First-principles data

| compound | space group | system | method | remark | result |
|---|---|---|---|---|---|
| Ag<sub>4</sub>CuNi<sub>4</sub> | C2/m, No. 12 | - | PBEsol+DMFT | - | max. long-lived d moment (PM state) 0.371 μB; largest unscreened (instantaneous) d-shell local moment 1.014 μB; quasiparticle mass renormalization 2.411 |
| Ni<sub>3</sub>Fe | P4/mmm, No. 123 | point defect Li<sub>Ni</sub> (next to 12 Ni), 1/24 substitution | PBEsol+DMFT | - | max. long-lived d moment (PM state) 2.294 μB; largest unscreened (instantaneous) d-shell local moment 2.621 μB |
| Ti<sub>2</sub>AgAl<sub>3</sub> | R-3m, No. 166 | point defect V<sub>Ag</sub><sup>0</sup>, 24-atom supercell | PBEsol+DMFT | - | max. long-lived d moment (PM state) 0.585 μB; largest unscreened (instantaneous) d-shell local moment 1.733 μB |
| NiAs-type molybdenum mononitride | - | - | PBEsol+DMFT | - | max. long-lived d moment (PM state) 0.121 μB; largest unscreened (instantaneous) d-shell local moment 1.660 μB; quasiparticle mass renormalization 1.122 |
| Mn<sub>4</sub>NiAuN<sub>2</sub> | P-6m2, No. 187 | - | PBEsol+DMFT | - | max. long-lived d moment (PM state) 3.386 μB; largest unscreened (instantaneous) d-shell local moment 3.613 μB |
| Ti<sub>2</sub>TaCo<sub>8</sub>Al | Pmm2, No. 25 | - | PBEsol+DMFT | - | max. long-lived d moment (PM state) 0.319 μB; largest unscreened (instantaneous) d-shell local moment 1.628 μB |
| NiTaO4 | I41md | (110) surface, 7.0 Å film | PBEsol+DMFT | - | max. long-lived d moment (PM state) 1.027 μB; largest unscreened (instantaneous) d-shell local moment 1.380 μB |
| NiCu (001) surface | I4<sub>1</sub>/amd, No. 141 | d<sub>slab</sub> = 8.7 Å | PBEsol+DMFT | - | max. long-lived d moment (PM state) 0.700 μB; largest unscreened (instantaneous) d-shell local moment 1.019 μB; quasiparticle mass renormalization 4.235 |
| MnP-type nickel germanide | - | - | PBEsol+DMFT | - | max. long-lived d moment (PM state) 0.022 μB; largest unscreened (instantaneous) d-shell local moment 0.985 μB; quasiparticle mass renormalization 1.157 |
| CaV<sub>2</sub>Ga<sub>4</sub> | I4/mmm, No. 139 | - | PBEsol+DMFT | - | max. long-lived d moment (PM state) 0.744 μB; largest unscreened (instantaneous) d-shell local moment 2.049 μB; quasiparticle mass renormalization 1.792 |
| Ta<sub>2</sub>NbGe<sub>2</sub> (100) surface | P4/mbm, No. 127 | d<sub>slab</sub> = 10.2 Å | PBEsol+DMFT | - | max. long-lived d moment (PM state) 0.091 μB; largest unscreened (instantaneous) d-shell local moment 1.734 μB; quasiparticle mass renormalization 1.037 |
| CaFe4Al8 | C2/m | neutral Al vacancy (14-fold site), 26-atom cell | PBEsol+DMFT | - | max. long-lived d moment (PM state) 1.180 μB; largest unscreened (instantaneous) d-shell local moment 1.995 μB |
| Hf2MnPd9 | P4/mmm | neutral Pd vacancy (site 3 of 4), 24-atom cell | PBEsol+DMFT | - | max. long-lived d moment (PM state) 4.120 μB; largest unscreened (instantaneous) d-shell local moment 4.189 μB |
| Ti<sub>4</sub>Ta<sub>3</sub>NbC<sub>8</sub> | P-1, No. 2 | - | PBEsol+DMFT | - | max. long-lived d moment (PM state) 0.054 μB; largest unscreened (instantaneous) d-shell local moment 1.645 μB |
| Sc<sub>4</sub>Cr<sub>2</sub>MnReC<sub>2</sub>Si<sub>4</sub> | P1, No. 1 | - | PBEsol+DMFT | - | max. long-lived d moment (PM state) 0.652 μB; largest unscreened (instantaneous) d-shell local moment 2.008 μB; quasiparticle mass renormalization 1.329 |
| Zr4GaCo | I422 | - | PBEsol+DMFT | - | max. long-lived d moment (PM state) 0.178 μB; largest unscreened (instantaneous) d-shell local moment 1.460 μB; quasiparticle mass renormalization 1.080 |
| W<sub>2</sub>CoNi<sub>4</sub>Cu | P4/mmm, No. 123 | - | PBEsol+DMFT | - | max. long-lived d moment (PM state) 0.297 μB; largest unscreened (instantaneous) d-shell local moment 1.485 μB; quasiparticle mass renormalization 1.204 |
| WMn<sub>2</sub>Ga (110) surface | Fm-3m, No. 225 | d<sub>slab</sub> = 4.1 Å | PBEsol+DMFT | - | max. long-lived d moment (PM state) 1.559 μB; largest unscreened (instantaneous) d-shell local moment 2.472 μB; quasiparticle mass renormalization 3.077 |
| Fe<sub>3</sub>Co<sub>2</sub>Ni (110) surface | P4mm, No. 99 | d<sub>slab</sub> = 5.2 Å | PBEsol+DMFT | - | max. long-lived d moment (PM state) 2.581 μB; largest unscreened (instantaneous) d-shell local moment 2.784 μB |
| SrCuO<sub>2</sub> | - | (100)-oriented film, approximately 9 Å thick, with Zn on the outermost Cu sites | PBEsol+DMFT | - | max. long-lived d moment (PM state) 0.381 μB; largest unscreened (instantaneous) d-shell local moment 0.902 μB; quasiparticle mass renormalization 1.645 |
| Ca2Co2GeN | Immm | - | PBEsol+DMFT | - | max. long-lived d moment (PM state) 0.238 μB; largest unscreened (instantaneous) d-shell local moment 1.430 μB; quasiparticle mass renormalization 1.455 |
| TiCl3 | C2/c | sheet, 1 layer | PBEsol+DMFT | - | max. long-lived d moment (PM state) 0.988 μB; largest unscreened (instantaneous) d-shell local moment 1.396 μB |
| B2 ruthenium monosilicide | - | point defect Re<sub>Si</sub>, 1/16 substitution | PBEsol+DMFT | - | max. long-lived d moment (PM state) 0.044 μB; largest unscreened (instantaneous) d-shell local moment 1.421 μB |
| Na2AuCoO4 | Amm2 | - | PBEsol+DMFT | not the ground state | max. long-lived d moment (PM state) 1.999 μB; largest unscreened (instantaneous) d-shell local moment 2.171 μB |